First-principles data

4H-carborundum, nitrogen dopant on a carbon site paired with an oxygen dopant on a carbon site (N_C–O_C), 4H polytype, charge 0, spin 1/2, on the hexagonal site of C and the quasi-cubic site of C, about Cs symmetry, nucleus: Si with 4 C at 1.87 to 1.90 Å, 3.1 Å from the atom with the most spin, mean of 2 alike | r2SCAN on HSE06 geometries (remark: this charge is never the stable one; the isotropic part lacks core polarization) | isotropic HFCC of ²⁹Si -39.6 MHz | anisotropic ²⁹Si hyperfine constant b (A∥ = a + 2b) -0.70 MHz
β-Si3N4 in P63/m, Mg on Si's site, charge -1, spin 1/2, about Cs symmetry, nucleus: Si with 4 N at 1.72 to 1.74 Å, 1.74 Å from the atom with the most spin, mean of 2 alike | HSE06 hybrid DFT (remark: the isotropic part lacks core polarization) | isotropic HFCC of ²⁹Si 28.5 MHz | anisotropic ²⁹Si hyperfine constant b (A∥ = a + 2b) 0.34 MHz
elemental silicon (Si), substitutional selenium dopant (Se_Si), charge +1, spin 1/2, about Td symmetry, nucleus: Si with 4 Si at 2.36 Å, 5.92 Å from the atom with the most spin, mean of 24 alike | DD-PBE0 on HSE06 geometries (remark: the isotropic part lacks core polarization) | isotropic HFCC of ²⁹Si -2.79 MHz | anisotropic ²⁹Si hyperfine constant b (A∥ = a + 2b) -0.08 MHz
α-quartz SiO2 in P3221, F on O's site next to interstitial H, charge -1, spin 1/2, about C1 symmetry, nucleus: Si with 3 O at 1.64 to 1.66 Å, 1 H at 1.82 Å and 1 Si at 2.58 Å, with the most spin | DD-PBE0 on HSE06 geometries (remark: this charge is never the stable one; the isotropic part lacks core polarization) | isotropic HFCC of ²⁹Si -792 MHz | anisotropic ²⁹Si hyperfine constant b (A∥ = a + 2b) -39.2 MHz